At the r2SCAN on HSE06 geometries level, Se replacing O in sapphire (aluminium oxide) (charge +1, spin 1/2, about C2 symmetry) (remark: this charge is never the stable one) shows a net unpaired spin on all aluminum atoms combined of 0.05 electrons, a net unpaired spin on all oxygen atoms combined of 0.38 electrons and a net unpaired spin on all selenium atoms combined of 0.58 electrons.
At the HSE06 level, the Sc-vacancy pair (Sc_Al–V_Al) in wurtzite aluminium nitride (space group P63mc) (charge -1, spin 1, about Cs symmetry) shows a net unpaired spin on all aluminum atoms combined of 0.01 electrons, a net unpaired spin on all nitrogen atoms combined of 1.98 electrons and a net unpaired spin on all scandium atoms combined of 0.00 electrons.